Relaxed structures from a DFT study of these cases:
- a 2-atom Mn cluster on Ir(111)
- a single Mn adatom on Ir(111)
- a 3-atom Mn cluster on Ir(111)
- a 4-atom Mn cluster on Ir(111)
- a 5-atom Mn cluster on Ir(111)
- a 6-atom Mn cluster on Ir(111)

They can include metastable forms and reference structures, such as a clean host or a free molecule. Learned potentials proposed many of the starting structures, and made any amorphous part.

A slab (Ir64Mn, net moment 4 μB), relaxed in r2SCAN+rVV10 with the first 32 atoms held:
65
Lattice="10.8442 0 0 5.4221 9.3913 0 0 0 25.1" pbc="T T F"
Ir 1.356 0.783 2
Ir 4.067 0.783 2
Ir 6.778 0.783 2
Ir 9.489 0.783 2
Ir 2.711 3.13 2
Ir 5.422 3.13 2
Ir 8.133 3.13 2
Ir 10.844 3.13 2
Ir 4.067 5.478 2
Ir 6.778 5.478 2
Ir 9.489 5.478 2
Ir 12.2 5.478 2
Ir 5.422 7.826 2
Ir 8.133 7.826 2
Ir 10.844 7.826 2
Ir 13.555 7.826 2
Ir 2.711 1.565 4.214
Ir 5.422 1.565 4.214
Ir 8.133 1.565 4.214
Ir 10.844 1.565 4.214
Ir 4.067 3.913 4.214
Ir 6.778 3.913 4.214
Ir 9.489 3.913 4.214
Ir 12.2 3.913 4.214
Ir 5.422 6.261 4.214
Ir 8.133 6.261 4.214
Ir 10.844 6.261 4.214
Ir 13.555 6.261 4.214
Ir 6.778 8.609 4.214
Ir 9.489 8.609 4.214
Ir 12.2 8.609 4.214
Ir 14.911 8.609 4.214
Ir 0 0.001 6.39
Ir 2.71 -0.001 6.396
Ir 8.133 -0.001 6.396
Ir 4.06 2.351 6.397
Ir 6.783 2.351 6.397
Ir 9.491 2.354 6.394
Ir 12.197 2.355 6.394
Ir 5.422 4.696 6.396
Ir 8.14 4.694 6.393
Ir 10.844 4.695 6.41
Ir 13.548 4.694 6.393
Ir 4.065 7.043 6.389
Ir 6.778 7.043 6.39
Ir 9.493 7.038 6.394
Ir 12.194 7.038 6.393
Ir 10.844 9.384 6.397
Ir 1.358 0.777 8.566
Ir 4.068 0.783 8.567
Ir 6.776 0.783 8.567
Ir 9.486 0.777 8.566
Ir 2.722 3.124 8.572
Ir 5.422 3.129 8.567
Ir 8.122 3.124 8.572
Ir 10.844 3.071 8.602
Ir 4.072 5.478 8.566
Ir 6.772 5.478 8.566
Ir 9.437 5.508 8.601
Ir 12.251 5.508 8.601
Ir 5.422 7.826 8.562
Ir 8.129 7.831 8.566
Ir 10.844 7.838 8.572
Ir 13.557 7.831 8.566
Mn 10.844 4.696 10.538

A slab (Ir64Mn, net moment 4 μB), relaxed in r2SCAN+rVV10 with the first 32 atoms held:
65
Lattice="10.8442 0 0 5.4221 9.3913 0 0 0 25.1" pbc="T T F"
Ir 1.356 0.783 2
Ir 4.067 0.783 2
Ir 6.778 0.783 2
Ir 9.489 0.783 2
Ir 2.711 3.13 2
Ir 5.422 3.13 2
Ir 8.133 3.13 2
Ir 10.844 3.13 2
Ir 4.067 5.478 2
Ir 6.778 5.478 2
Ir 9.489 5.478 2
Ir 12.2 5.478 2
Ir 5.422 7.826 2
Ir 8.133 7.826 2
Ir 10.844 7.826 2
Ir 13.555 7.826 2
Ir 2.711 1.565 4.214
Ir 5.422 1.565 4.214
Ir 8.133 1.565 4.214
Ir 10.844 1.565 4.214
Ir 4.067 3.913 4.214
Ir 6.778 3.913 4.214
Ir 9.489 3.913 4.214
Ir 12.2 3.913 4.214
Ir 5.422 6.261 4.214
Ir 8.133 6.261 4.214
Ir 10.844 6.261 4.214
Ir 13.555 6.261 4.214
Ir 6.778 8.609 4.214
Ir 9.489 8.609 4.214
Ir 12.2 8.609 4.214
Ir 14.911 8.609 4.214
Ir 0.001 -0.001 6.395
Ir 2.714 0.004 6.396
Ir 5.418 0.004 6.396
Ir 1.357 2.349 6.386
Ir 6.775 2.349 6.386
Ir 9.488 2.349 6.395
Ir 4.066 2.355 6.403
Ir 2.717 4.691 6.403
Ir 5.415 4.691 6.403
Ir 8.127 4.696 6.395
Ir 10.849 4.696 6.396
Ir 4.066 7.041 6.386
Ir 6.776 7.038 6.395
Ir 9.488 7.043 6.39
Ir 12.201 7.038 6.396
Ir 13.554 9.39 6.395
Ir 1.352 0.782 8.564
Ir 4.066 0.768 8.578
Ir 6.781 0.782 8.564
Ir 9.489 0.782 8.567
Ir 2.675 3.11 8.605
Ir 5.457 3.11 8.605
Ir 8.135 3.127 8.564
Ir 10.842 3.127 8.564
Ir 4.066 5.519 8.605
Ir 6.789 5.485 8.577
Ir 9.489 5.478 8.565
Ir 12.187 5.485 8.577
Ir 5.42 7.83 8.564
Ir 8.133 7.826 8.565
Ir 10.844 7.826 8.565
Ir 13.556 7.83 8.564
Mn 4.066 3.913 10.567

A slab (Ir64Mn, net moment 3.8 μB), relaxed in RPBE with the first 32 atoms held:
65
Lattice="10.9924 0 0 5.4962 9.5197 0 0 0 25.4431" pbc="T T F"
Ir 1.375 0.794 2.027
Ir 4.122 0.794 2.027
Ir 6.871 0.794 2.027
Ir 9.619 0.794 2.027
Ir 2.748 3.173 2.027
Ir 5.496 3.173 2.027
Ir 8.244 3.173 2.027
Ir 10.992 3.173 2.027
Ir 4.122 5.553 2.027
Ir 6.871 5.553 2.027
Ir 9.619 5.553 2.027
Ir 12.367 5.553 2.027
Ir 5.496 7.933 2.027
Ir 8.244 7.933 2.027
Ir 10.992 7.933 2.027
Ir 13.74 7.933 2.027
Ir 2.748 1.586 4.272
Ir 5.496 1.586 4.272
Ir 8.244 1.586 4.272
Ir 10.992 1.586 4.272
Ir 4.122 3.966 4.272
Ir 6.871 3.966 4.272
Ir 9.619 3.966 4.272
Ir 12.367 3.966 4.272
Ir 5.496 6.347 4.272
Ir 8.244 6.347 4.272
Ir 10.992 6.347 4.272
Ir 13.74 6.347 4.272
Ir 6.871 8.727 4.272
Ir 9.619 8.727 4.272
Ir 12.367 8.727 4.272
Ir 15.115 8.727 4.272
Ir 0 0.001 6.473
Ir 2.748 0 6.48
Ir 8.245 0 6.48
Ir 4.116 2.384 6.48
Ir 6.876 2.384 6.48
Ir 9.621 2.387 6.479
Ir 12.364 2.387 6.479
Ir 5.496 4.76 6.479
Ir 8.252 4.758 6.479
Ir 10.992 4.76 6.492
Ir 13.733 4.758 6.478
Ir 4.121 7.139 6.473
Ir 6.871 7.139 6.473
Ir 9.623 7.134 6.479
Ir 12.361 7.134 6.478
Ir 10.992 9.512 6.48
Ir 1.376 0.788 8.679
Ir 4.123 0.794 8.68
Ir 6.869 0.794 8.68
Ir 9.616 0.788 8.679
Ir 10.992 3.111 8.721
Ir 2.761 3.166 8.685
Ir 5.496 3.172 8.68
Ir 8.231 3.166 8.685
Ir 4.128 5.553 8.679
Ir 6.864 5.553 8.679
Ir 9.564 5.584 8.721
Ir 12.421 5.584 8.721
Ir 5.496 7.933 8.675
Ir 8.241 7.938 8.679
Ir 10.992 7.948 8.685
Ir 13.744 7.938 8.679
Mn 10.992 4.759 10.641

A slab (Ir64Mn, net moment 3.7 μB), relaxed in PBEsol with the first 32 atoms held:
65
Lattice="10.834 0 0 5.417 9.3825 0 0 0 25.0764" pbc="T T F"
Ir 1.355 0.782 1.998
Ir 4.063 0.782 1.998
Ir 6.772 0.782 1.998
Ir 9.48 0.782 1.998
Ir 2.708 3.127 1.998
Ir 5.417 3.127 1.998
Ir 8.125 3.127 1.998
Ir 10.834 3.127 1.998
Ir 4.063 5.473 1.998
Ir 6.772 5.473 1.998
Ir 9.48 5.473 1.998
Ir 12.188 5.473 1.998
Ir 5.417 7.819 1.998
Ir 8.125 7.819 1.998
Ir 10.834 7.819 1.998
Ir 13.542 7.819 1.998
Ir 2.708 1.564 4.21
Ir 5.417 1.564 4.21
Ir 8.125 1.564 4.21
Ir 10.834 1.564 4.21
Ir 4.063 3.909 4.21
Ir 6.772 3.909 4.21
Ir 9.48 3.909 4.21
Ir 12.189 3.909 4.21
Ir 5.417 6.255 4.21
Ir 8.125 6.255 4.21
Ir 10.834 6.255 4.21
Ir 13.542 6.255 4.21
Ir 6.772 8.601 4.21
Ir 9.48 8.601 4.21
Ir 12.188 8.601 4.21
Ir 14.897 8.601 4.21
Ir 0 0.001 6.386
Ir 2.708 0 6.391
Ir 8.126 0 6.391
Ir 4.057 2.349 6.391
Ir 6.777 2.349 6.391
Ir 9.482 2.352 6.39
Ir 12.186 2.352 6.39
Ir 5.417 4.691 6.391
Ir 8.132 4.69 6.39
Ir 10.834 4.691 6.401
Ir 13.536 4.69 6.39
Ir 4.062 7.037 6.386
Ir 6.772 7.037 6.386
Ir 9.484 7.032 6.39
Ir 12.183 7.032 6.39
Ir 10.834 9.376 6.391
Ir 1.357 0.776 8.557
Ir 4.064 0.782 8.558
Ir 6.77 0.782 8.558
Ir 9.477 0.776 8.557
Ir 2.72 3.12 8.563
Ir 5.417 3.126 8.557
Ir 8.113 3.12 8.563
Ir 10.834 3.066 8.596
Ir 4.069 5.473 8.556
Ir 6.765 5.473 8.557
Ir 9.427 5.503 8.596
Ir 12.241 5.503 8.597
Ir 5.417 7.819 8.553
Ir 8.122 7.824 8.556
Ir 10.834 7.832 8.563
Ir 13.546 7.824 8.556
Mn 10.834 4.691 10.45

A slab (Ir64Mn2, net moment 0.1 μB), relaxed in r2SCAN+rVV10 with the first 32 atoms held:
66
Lattice="10.8442 0 0 5.4221 9.3913 0 0 0 25.1" pbc="T T F"
Ir 1.356 0.783 2
Ir 4.067 0.783 2
Ir 6.778 0.783 2
Ir 9.489 0.783 2
Ir 2.711 3.13 2
Ir 5.422 3.13 2
Ir 8.133 3.13 2
Ir 10.844 3.13 2
Ir 4.067 5.478 2
Ir 6.778 5.478 2
Ir 9.489 5.478 2
Ir 12.2 5.478 2
Ir 5.422 7.826 2
Ir 8.133 7.826 2
Ir 10.844 7.826 2
Ir 13.555 7.826 2
Ir 2.711 1.565 4.214
Ir 5.422 1.565 4.214
Ir 8.133 1.565 4.214
Ir 10.844 1.565 4.214
Ir 4.067 3.913 4.214
Ir 6.778 3.913 4.214
Ir 9.489 3.913 4.214
Ir 12.2 3.913 4.214
Ir 5.422 6.261 4.214
Ir 8.133 6.261 4.214
Ir 10.844 6.261 4.214
Ir 13.555 6.261 4.214
Ir 6.778 8.609 4.214
Ir 9.489 8.609 4.214
Ir 12.2 8.609 4.214
Ir 14.911 8.609 4.214
Ir 2.71 0.001 6.386
Ir 5.429 0.007 6.407
Ir 8.13 0.002 6.406
Ir 1.361 2.349 6.394
Ir 4.074 2.344 6.401
Ir 6.775 2.338 6.407
Ir 9.479 2.344 6.396
Ir 2.713 4.691 6.393
Ir 5.421 4.696 6.385
Ir 8.132 4.686 6.396
Ir 10.846 4.695 6.394
Ir 6.772 7.047 6.398
Ir 9.496 7.049 6.396
Ir 14.909 7.049 6.394
Ir 12.199 7.054 6.395
Ir 16.261 9.39 6.394
Ir 1.359 0.78 8.562
Ir 4.03 0.757 8.604
Ir 6.763 0.79 8.647
Ir 9.544 0.81 8.597
Ir 2.701 3.136 8.576
Ir 10.849 3.135 8.565
Ir 5.425 3.176 8.603
Ir 8.15 3.153 8.576
Ir 4.071 5.476 8.562
Ir 6.778 5.481 8.564
Ir 9.488 5.479 8.564
Ir 12.198 5.472 8.565
Ir 5.433 7.82 8.574
Ir 8.131 7.825 8.565
Ir 10.833 7.8 8.576
Ir 13.559 7.764 8.597
Mn 5.347 1.621 10.589
Mn 13.618 9.357 10.558

A slab (Ir64Mn2), relaxed in r2SCAN+rVV10 with the first 32 atoms held:
66
Lattice="10.8442 0 0 5.4221 9.3913 0 0 0 25.1" pbc="T T F"
Ir 1.356 0.783 2
Ir 4.067 0.783 2
Ir 6.778 0.783 2
Ir 9.489 0.783 2
Ir 2.711 3.13 2
Ir 5.422 3.13 2
Ir 8.133 3.13 2
Ir 10.844 3.13 2
Ir 4.067 5.478 2
Ir 6.778 5.478 2
Ir 9.489 5.478 2
Ir 12.2 5.478 2
Ir 5.422 7.826 2
Ir 8.133 7.826 2
Ir 10.844 7.826 2
Ir 13.555 7.826 2
Ir 2.711 1.565 4.214
Ir 5.422 1.565 4.214
Ir 8.133 1.565 4.214
Ir 10.844 1.565 4.214
Ir 4.067 3.913 4.214
Ir 6.778 3.913 4.214
Ir 9.489 3.913 4.214
Ir 12.2 3.913 4.214
Ir 5.422 6.261 4.214
Ir 8.133 6.261 4.214
Ir 10.844 6.261 4.214
Ir 13.555 6.261 4.214
Ir 6.778 8.609 4.214
Ir 9.489 8.609 4.214
Ir 12.2 8.609 4.214
Ir 14.911 8.609 4.214
Ir 2.715 0.002 6.395
Ir 8.13 0.002 6.415
Ir 10.841 0.001 6.385
Ir 4.073 2.344 6.398
Ir 6.784 2.338 6.403
Ir 9.48 2.34 6.405
Ir 12.193 2.35 6.394
Ir 5.422 4.692 6.394
Ir 8.135 4.698 6.381
Ir 10.846 4.695 6.399
Ir 13.551 4.7 6.394
Ir 6.776 7.045 6.394
Ir 9.487 7.041 6.38
Ir 14.908 7.046 6.385
Ir 12.203 7.055 6.405
Ir 10.856 9.39 6.403
Ir 1.358 0.78 8.562
Ir 4.049 0.791 8.572
Ir 9.535 0.772 8.61
Ir 2.709 3.132 8.565
Ir 5.406 3.143 8.572
Ir 10.853 3.139 8.579
Ir 8.124 3.177 8.596
Ir 4.07 5.478 8.562
Ir 6.778 5.483 8.563
Ir 9.483 5.482 8.558
Ir 12.197 5.467 8.578
Ir 5.424 7.825 8.56
Ir 8.129 7.824 8.562
Ir 10.799 7.811 8.596
Ir 13.587 7.793 8.61
Ir 6.747 0.801 8.67
Mn 8.238 1.641 10.593
Mn 12.18 8.479 10.593

A slab (Ir64Mn2), relaxed in r2SCAN+rVV10 with the first 32 atoms held:
66
Lattice="10.8442 0 0 5.4221 9.3913 0 0 0 25.1" pbc="T T F"
Ir 1.356 0.783 2
Ir 4.067 0.783 2
Ir 6.778 0.783 2
Ir 9.489 0.783 2
Ir 2.711 3.13 2
Ir 5.422 3.13 2
Ir 8.133 3.13 2
Ir 10.844 3.13 2
Ir 4.067 5.478 2
Ir 6.778 5.478 2
Ir 9.489 5.478 2
Ir 12.2 5.478 2
Ir 5.422 7.826 2
Ir 8.133 7.826 2
Ir 10.844 7.826 2
Ir 13.555 7.826 2
Ir 2.711 1.565 4.214
Ir 5.422 1.565 4.214
Ir 8.133 1.565 4.214
Ir 10.844 1.565 4.214
Ir 4.067 3.913 4.214
Ir 6.778 3.913 4.214
Ir 9.489 3.913 4.214
Ir 12.2 3.913 4.214
Ir 5.422 6.261 4.214
Ir 8.133 6.261 4.214
Ir 10.844 6.261 4.214
Ir 13.555 6.261 4.214
Ir 6.778 8.609 4.214
Ir 9.489 8.609 4.214
Ir 12.2 8.609 4.214
Ir 14.911 8.609 4.214
Ir 2.706 0.003 6.397
Ir 5.433 0 6.397
Ir 8.136 0.006 6.413
Ir 10.829 0.009 6.406
Ir 4.068 2.347 6.393
Ir 6.789 2.341 6.392
Ir 9.485 2.341 6.413
Ir 12.193 2.343 6.388
Ir 2.71 4.696 6.387
Ir 5.423 4.694 6.393
Ir 8.138 4.687 6.396
Ir 10.84 4.692 6.394
Ir 6.772 7.046 6.397
Ir 9.494 7.04 6.4
Ir 12.2 7.049 6.394
Ir 14.911 7.051 6.388
Ir 1.373 0.777 8.569
Ir 4.058 0.782 8.566
Ir 6.714 0.809 8.602
Ir 2.716 3.129 8.562
Ir 5.413 3.135 8.565
Ir 8.079 3.172 8.601
Ir 10.903 3.164 8.591
Ir 4.069 5.473 8.562
Ir 6.774 5.486 8.566
Ir 9.489 5.489 8.575
Ir 12.199 5.478 8.564
Ir 5.435 7.814 8.569
Ir 8.134 7.826 8.567
Ir 10.835 7.82 8.575
Ir 13.556 7.757 8.592
Ir 9.525 0.761 8.655
Mn 9.505 2.468 10.562
Mn 13.46 9.316 10.563

A slab (Ir64Mn2, net moment 0.1 μB), relaxed in r2SCAN+rVV10 with the first 32 atoms held:
66
Lattice="10.8442 0 0 5.4221 9.3913 0 0 0 25.1" pbc="T T F"
Ir 1.356 0.783 2
Ir 4.067 0.783 2
Ir 6.778 0.783 2
Ir 9.489 0.783 2
Ir 2.711 3.13 2
Ir 5.422 3.13 2
Ir 8.133 3.13 2
Ir 10.844 3.13 2
Ir 4.067 5.478 2
Ir 6.778 5.478 2
Ir 9.489 5.478 2
Ir 12.2 5.478 2
Ir 5.422 7.826 2
Ir 8.133 7.826 2
Ir 10.844 7.826 2
Ir 13.555 7.826 2
Ir 2.711 1.565 4.214
Ir 5.422 1.565 4.214
Ir 8.133 1.565 4.214
Ir 10.844 1.565 4.214
Ir 4.067 3.913 4.214
Ir 6.778 3.913 4.214
Ir 9.489 3.913 4.214
Ir 12.2 3.913 4.214
Ir 5.422 6.261 4.214
Ir 8.133 6.261 4.214
Ir 10.844 6.261 4.214
Ir 13.555 6.261 4.214
Ir 6.778 8.609 4.214
Ir 9.489 8.609 4.214
Ir 12.2 8.609 4.214
Ir 14.911 8.609 4.214
Ir 5.416 0.001 6.394
Ir 1.357 2.348 6.386
Ir 4.064 2.342 6.394
Ir 6.776 2.347 6.394
Ir 9.49 2.338 6.396
Ir 5.423 4.706 6.396
Ir 8.126 4.701 6.396
Ir 10.85 4.699 6.398
Ir 13.557 4.701 6.395
Ir 4.069 7.045 6.406
Ir 9.489 7.044 6.386
Ir 12.205 7.042 6.395
Ir 6.77 7.05 6.407
Ir 5.424 9.381 6.407
Ir 8.125 9.386 6.402
Ir 13.565 9.387 6.396
Ir 1.353 0.827 8.604
Ir 4.076 0.788 8.576
Ir 6.773 0.787 8.565
Ir 9.472 0.805 8.576
Ir 2.706 3.128 8.562
Ir 5.424 3.124 8.565
Ir 8.134 3.131 8.564
Ir 10.844 3.133 8.564
Ir 4.063 5.417 8.597
Ir 6.789 5.452 8.576
Ir 9.491 5.476 8.564
Ir 12.19 5.472 8.574
Ir 5.436 7.834 8.647
Ir 8.17 7.801 8.604
Ir 10.84 7.823 8.562
Ir 13.501 7.854 8.597
Mn 14.848 7.007 10.559
Mn 6.852 8.651 10.589

A slab (Ir64Mn2), relaxed in r2SCAN+rVV10 with the first 32 atoms held:
66
Lattice="10.8442 0 0 5.4221 9.3913 0 0 0 25.1" pbc="T T F"
Ir 1.356 0.783 2
Ir 4.067 0.783 2
Ir 6.778 0.783 2
Ir 9.489 0.783 2
Ir 2.711 3.13 2
Ir 5.422 3.13 2
Ir 8.133 3.13 2
Ir 10.844 3.13 2
Ir 4.067 5.478 2
Ir 6.778 5.478 2
Ir 9.489 5.478 2
Ir 12.2 5.478 2
Ir 5.422 7.826 2
Ir 8.133 7.826 2
Ir 10.844 7.826 2
Ir 13.555 7.826 2
Ir 2.711 1.565 4.214
Ir 5.422 1.565 4.214
Ir 8.133 1.565 4.214
Ir 10.844 1.565 4.214
Ir 4.067 3.913 4.214
Ir 6.778 3.913 4.214
Ir 9.489 3.913 4.214
Ir 12.2 3.913 4.214
Ir 5.422 6.261 4.214
Ir 8.133 6.261 4.214
Ir 10.844 6.261 4.214
Ir 13.555 6.261 4.214
Ir 6.778 8.609 4.214
Ir 9.489 8.609 4.214
Ir 12.2 8.609 4.214
Ir 14.911 8.609 4.214
Ir 5.424 0.011 6.406
Ir 8.131 0.003 6.386
Ir 10.842 0.001 6.394
Ir 1.359 2.35 6.395
Ir 4.078 2.347 6.404
Ir 6.774 2.349 6.415
Ir 9.485 2.349 6.386
Ir 2.717 4.692 6.398
Ir 5.429 4.686 6.404
Ir 8.124 4.688 6.406
Ir 10.838 4.697 6.394
Ir 4.066 7.04 6.394
Ir 6.779 7.046 6.381
Ir 9.49 7.042 6.399
Ir 12.195 7.048 6.394
Ir 8.131 9.389 6.381
Ir 6.809 0.749 8.61
Ir 1.352 0.78 8.563
Ir 4.021 0.767 8.597
Ir 9.49 0.781 8.56
Ir 2.692 3.138 8.572
Ir 8.177 3.119 8.61
Ir 10.847 3.127 8.562
Ir 4.05 5.49 8.572
Ir 6.768 5.526 8.596
Ir 9.497 5.486 8.579
Ir 12.197 5.479 8.565
Ir 5.422 7.831 8.563
Ir 8.127 7.829 8.559
Ir 10.841 7.814 8.579
Ir 13.559 7.825 8.562
Ir 5.393 3.148 8.669
Mn 5.405 1.438 10.592
Mn 6.88 3.994 10.593

A slab (Ir64Mn2), relaxed in RPBE with the first 32 atoms held:
66
Lattice="10.9924 0 0 5.4962 9.5197 0 0 0 25.4431" pbc="T T F"
Ir 1.375 0.794 2.027
Ir 4.122 0.794 2.027
Ir 6.871 0.794 2.027
Ir 9.619 0.794 2.027
Ir 2.748 3.173 2.027
Ir 5.496 3.173 2.027
Ir 8.244 3.173 2.027
Ir 10.992 3.173 2.027
Ir 4.122 5.553 2.027
Ir 6.871 5.553 2.027
Ir 9.619 5.553 2.027
Ir 12.367 5.553 2.027
Ir 5.496 7.933 2.027
Ir 8.244 7.933 2.027
Ir 10.992 7.933 2.027
Ir 13.74 7.933 2.027
Ir 2.748 1.586 4.272
Ir 5.496 1.586 4.272
Ir 8.244 1.586 4.272
Ir 10.992 1.586 4.272
Ir 4.122 3.966 4.272
Ir 6.871 3.966 4.272
Ir 9.619 3.966 4.272
Ir 12.367 3.966 4.272
Ir 5.496 6.347 4.272
Ir 8.244 6.347 4.272
Ir 10.992 6.347 4.272
Ir 13.74 6.347 4.272
Ir 6.871 8.727 4.272
Ir 9.619 8.727 4.272
Ir 12.367 8.727 4.272
Ir 15.115 8.727 4.272
Ir 2.743 0.003 6.479
Ir 5.508 0 6.481
Ir 8.248 0.006 6.494
Ir 10.977 0.009 6.49
Ir 4.123 2.38 6.476
Ir 6.883 2.373 6.479
Ir 9.615 2.374 6.494
Ir 12.359 2.376 6.474
Ir 8.25 4.75 6.48
Ir 2.748 4.76 6.471
Ir 5.497 4.759 6.476
Ir 10.988 4.755 6.479
Ir 6.865 7.142 6.479
Ir 9.624 7.136 6.482
Ir 12.368 7.146 6.48
Ir 15.114 7.148 6.474
Ir 1.395 0.786 8.683
Ir 4.113 0.793 8.678
Ir 6.802 0.819 8.723
Ir 2.752 3.173 8.675
Ir 5.486 3.179 8.677
Ir 8.188 3.219 8.723
Ir 11.051 3.208 8.716
Ir 4.125 5.55 8.675
Ir 6.866 5.561 8.678
Ir 9.618 5.566 8.688
Ir 12.367 5.553 8.678
Ir 5.512 7.919 8.683
Ir 8.245 7.932 8.679
Ir 10.981 7.927 8.687
Ir 13.739 7.865 8.716
Ir 9.662 0.768 8.767
Mn 9.617 2.469 10.67
Mn 13.663 9.476 10.67

A slab (Ir64Mn2), relaxed in PBEsol with the first 32 atoms held:
66
Lattice="10.834 0 0 5.417 9.3825 0 0 0 25.0764" pbc="T T F"
Ir 1.355 0.782 1.998
Ir 4.063 0.782 1.998
Ir 6.772 0.782 1.998
Ir 9.48 0.782 1.998
Ir 2.708 3.127 1.998
Ir 5.417 3.127 1.998
Ir 8.125 3.127 1.998
Ir 10.834 3.127 1.998
Ir 4.063 5.473 1.998
Ir 6.772 5.473 1.998
Ir 9.48 5.473 1.998
Ir 12.188 5.473 1.998
Ir 5.417 7.819 1.998
Ir 8.125 7.819 1.998
Ir 10.834 7.819 1.998
Ir 13.542 7.819 1.998
Ir 2.708 1.564 4.21
Ir 5.417 1.564 4.21
Ir 8.125 1.564 4.21
Ir 10.834 1.564 4.21
Ir 4.063 3.909 4.21
Ir 6.772 3.909 4.21
Ir 9.48 3.909 4.21
Ir 12.189 3.909 4.21
Ir 5.417 6.255 4.21
Ir 8.125 6.255 4.21
Ir 10.834 6.255 4.21
Ir 13.542 6.255 4.21
Ir 6.772 8.601 4.21
Ir 9.48 8.601 4.21
Ir 12.188 8.601 4.21
Ir 14.897 8.601 4.21
Ir 2.705 0.003 6.391
Ir 5.427 0 6.392
Ir 8.128 0.005 6.404
Ir 10.822 0.007 6.399
Ir 4.063 2.346 6.388
Ir 6.782 2.34 6.389
Ir 9.476 2.341 6.404
Ir 12.182 2.342 6.386
Ir 2.708 4.692 6.384
Ir 5.418 4.691 6.388
Ir 8.131 4.683 6.392
Ir 10.83 4.687 6.392
Ir 6.767 7.039 6.391
Ir 9.486 7.033 6.393
Ir 12.19 7.043 6.392
Ir 14.896 7.044 6.386
Ir 1.375 0.775 8.561
Ir 4.055 0.781 8.556
Ir 6.706 0.809 8.599
Ir 9.526 0.755 8.631
Ir 2.712 3.128 8.554
Ir 5.405 3.135 8.555
Ir 8.069 3.171 8.598
Ir 10.888 3.159 8.592
Ir 4.065 5.47 8.554
Ir 6.768 5.48 8.556
Ir 9.48 5.484 8.566
Ir 12.189 5.473 8.557
Ir 5.433 7.804 8.561
Ir 8.127 7.818 8.557
Ir 10.824 7.813 8.566
Ir 13.542 7.756 8.592
Mn 9.453 2.408 10.481
Mn 13.475 9.374 10.481

A slab (Ir64Mn3, net moment 4.2 μB), relaxed in r2SCAN+rVV10 with the first 32 atoms held:
67
Lattice="10.8442 0 0 5.4221 9.3913 0 0 0 25.1" pbc="T T F"
Ir 1.356 0.783 2
Ir 4.067 0.783 2
Ir 6.778 0.783 2
Ir 9.489 0.783 2
Ir 2.711 3.13 2
Ir 5.422 3.13 2
Ir 8.133 3.13 2
Ir 10.844 3.13 2
Ir 4.067 5.478 2
Ir 6.778 5.478 2
Ir 9.489 5.478 2
Ir 12.2 5.478 2
Ir 5.422 7.826 2
Ir 8.133 7.826 2
Ir 10.844 7.826 2
Ir 13.555 7.826 2
Ir 2.711 1.565 4.214
Ir 5.422 1.565 4.214
Ir 8.133 1.565 4.214
Ir 10.844 1.565 4.214
Ir 4.067 3.913 4.214
Ir 6.778 3.913 4.214
Ir 9.489 3.913 4.214
Ir 12.2 3.913 4.214
Ir 5.422 6.261 4.214
Ir 8.133 6.261 4.214
Ir 10.844 6.261 4.214
Ir 13.555 6.261 4.214
Ir 6.778 8.609 4.214
Ir 9.489 8.609 4.214
Ir 12.2 8.609 4.214
Ir 14.911 8.609 4.214
Ir 5.421 0.005 6.392
Ir 8.132 0.006 6.392
Ir 4.074 2.351 6.392
Ir 6.777 2.36 6.415
Ir 9.48 2.35 6.392
Ir 12.199 2.353 6.398
Ir 2.714 4.691 6.389
Ir 5.43 4.689 6.412
Ir 8.124 4.689 6.413
Ir 10.84 4.691 6.389
Ir 4.071 7.038 6.393
Ir 6.777 7.028 6.403
Ir 9.483 7.038 6.393
Ir 12.198 7.044 6.387
Ir 8.138 9.386 6.398
Ir 16.26 9.386 6.397
Ir 6.778 0.726 8.605
Ir 1.355 0.781 8.566
Ir 4.053 0.771 8.569
Ir 9.502 0.77 8.569
Ir 2.694 3.124 8.568
Ir 5.371 3.101 8.628
Ir 8.185 3.101 8.63
Ir 10.861 3.123 8.568
Ir 4.011 5.507 8.596
Ir 6.777 5.532 8.639
Ir 9.544 5.507 8.597
Ir 12.199 5.479 8.561
Ir 5.417 7.841 8.569
Ir 8.137 7.841 8.569
Ir 10.846 7.828 8.564
Ir 13.552 7.827 8.563
Mn 6.775 2.308 10.604
Mn 5.323 4.745 10.611
Mn 8.231 4.748 10.612

A slab (Ir64Mn3, net moment 4.3 μB), relaxed in r2SCAN+rVV10 with the first 32 atoms held:
67
Lattice="10.8442 0 0 5.4221 9.3913 0 0 0 25.1" pbc="T T F"
Ir 1.356 0.783 2
Ir 4.067 0.783 2
Ir 6.778 0.783 2
Ir 9.489 0.783 2
Ir 2.711 3.13 2
Ir 5.422 3.13 2
Ir 8.133 3.13 2
Ir 10.844 3.13 2
Ir 4.067 5.478 2
Ir 6.778 5.478 2
Ir 9.489 5.478 2
Ir 12.2 5.478 2
Ir 5.422 7.826 2
Ir 8.133 7.826 2
Ir 10.844 7.826 2
Ir 13.555 7.826 2
Ir 2.711 1.565 4.214
Ir 5.422 1.565 4.214
Ir 8.133 1.565 4.214
Ir 10.844 1.565 4.214
Ir 4.067 3.913 4.214
Ir 6.778 3.913 4.214
Ir 9.489 3.913 4.214
Ir 12.2 3.913 4.214
Ir 5.422 6.261 4.214
Ir 8.133 6.261 4.214
Ir 10.844 6.261 4.214
Ir 13.555 6.261 4.214
Ir 6.778 8.609 4.214
Ir 9.489 8.609 4.214
Ir 12.2 8.609 4.214
Ir 14.911 8.609 4.214
Ir 2.708 0.007 6.395
Ir 5.423 0 6.405
Ir 8.134 0.005 6.394
Ir 10.843 0.015 6.389
Ir 4.059 2.347 6.395
Ir 6.782 2.347 6.394
Ir 9.497 2.352 6.413
Ir 12.19 2.354 6.418
Ir 5.422 4.696 6.391
Ir 8.147 4.688 6.391
Ir 10.845 4.686 6.413
Ir 13.542 4.689 6.389
Ir 4.066 7.044 6.39
Ir 6.778 7.044 6.391
Ir 9.492 7.04 6.394
Ir 12.196 7.04 6.394
Ir 1.364 0.717 8.601
Ir 9.479 0.714 8.6
Ir 4.074 0.778 8.575
Ir 6.769 0.778 8.575
Ir 5.421 3.131 8.565
Ir 2.772 3.156 8.601
Ir 8.071 3.154 8.599
Ir 4.074 5.482 8.561
Ir 6.773 5.481 8.561
Ir 9.437 5.52 8.6
Ir 12.254 5.521 8.6
Ir 5.423 7.818 8.561
Ir 8.132 7.827 8.565
Ir 10.843 7.836 8.575
Ir 13.557 7.825 8.563
Ir 10.838 3.134 8.657
Mn 9.363 2.234 10.594
Mn 1.456 2.29 10.594
Mn 10.88 4.863 10.593
